Calculated properties

Crystal & Symmetry & System & Method & E$_{vac}$ − E$_{F}$ [eV] \\
\hline
Ni$_{6}$MnGe & P4/mmm & (001) surface, top layer 4 Ni, then MnNi$_{2}$Ge & DFT-r2SCAN & 4.8 \\
RuLaSi$_{3}$ & I4mm & (100) surface, top layer RuLaSi3, then RuLaSi3 & DFT-r2SCAN & 4.0 \\
RuCa$_{2}$O$_{4}$ & P2$_{1}$/c & (11-1) surface, top layer O, then Ca & DFT-r2SCAN & 3.4 \\
Co3Sn2S2 & R-3m & (10-11) surface, ending in half a plane of CoSn over S & DFT-r2SCAN & 4.6 \\
NbTi$_{4}$C$_{4}$ & I4/m & (110) surface, top layer Nb, then TiC & DFT-r2SCAN & 2.8 \\
CaC$_{2}$O$_{4}$ & Pmna & (301) surface, top layer CaCO$_{2}$, then CO$_{2}$ & DFT-r2SCAN & 4.2 \\
La3Se4 & I-43d & (100) surface, ending in half a plane of La over 2 Se & r²SCAN+rVV10 & 2.5 \\
Zr$_{6}$CO & P-31c & (0001) surface, top layer O, then 3 Zr & DFT-r2SCAN & 3.8 \\